amorphous Al2O3 capped with amorphous ZrO2, O atom (bonded to 3 Zr at 1.98 to 2.24 Å; 0.8 Å from the defect's centre; 1.5 Å into the amorphous ZrO2 from the interface) at an O vacancy (charge +2; 1.9 Å into the amorphous ZrO2 from the interface) in a stack by HSE06 ΔSCF (remark: atoms' shifts narrowly missed their lab check; one small model of the interface; includes a wider rearrangement of the stack; atoms move off their sites; the defect has rebonded away from its first site) → O 1s binding energy shift with respect to the same atom without the defect 0.80 eV
C (space group Fd-3m), Al on C's site next to interstitial C, charge 0, spin 1/2, about C1 symmetry, nucleus: C with 4 C at 1.49 to 1.55 Å, 2.24 Å from the atom with the most spin by PBEsol on HSE06 geometries → A_iso(¹³C) 31.2 MHz, dipolar part of the ¹³C hyperfine interaction, (A∥ − A_iso)/2 3.84 MHz, Voronoi spin population of the atom 0.031 electrons
adsorbate-free Al (111) facet, Cl atom (in Cl5Si2; bonded to Si; one of 4 alike) of reacted Si2Cl6 (split into Cl5Si2 (on Al) and Cl (on Al)), coverage 0.91 per nm² by r²SCAN on r²SCAN+rVV10 geometries (remark: other products may be lower) → ground-state Bader charge of Cl -0.72 e, highest minus lowest initial-state Cl 2p3/2 core-level shift (CLS) among like atoms 0.24 eV
adsorbate-free Y2O3(111) in the bixbyite structure, surface Y atom (bonded to 5 O, and to Cl of the adsorbate; 1.1 Å below the adsorbate-free surface's top heavy atom; Y-O 2.17 to 2.55 Å, Y-adsorbate Cl 2.91 Å) beside reacted HfCl4 (split into Cl3Hf (on O and Y) and Cl (on Y)), coverage 0.52 per nm² by r²SCAN on r²SCAN+rVV10 geometries (remark: other products may be lower) → ground-state Bader charge of Y 2.20 e, Bader charge of Y with the core hole (hole charge included) 2.49 e